Formula, Symmetry, Case, Functional, Remark, Result, experimental value
rock-salt PbTe, Fm3̄m, "neutral Pbᵢ defect, 32-atom supercell", r2SCAN, -, calculated widest gap near the Fermi level 0.764 eV; calculated gap between filled and empty levels 0.000 eV, "undoped PbTe (cubic, Fm-3m): band gap 0.29 eV (300 K)"
Se, Pm3̄m, "I_Se defect, 1/64 substitution", SCAN, doubtful: it includes the strain energy of another functional's geometry, substitution energy 0.46 eV, -